r2SCAN+rVV10 predicts that amorphous Zr67Ti33 oxide (remark: a learned potential made the glass) has a material density of 5.03 g/cc.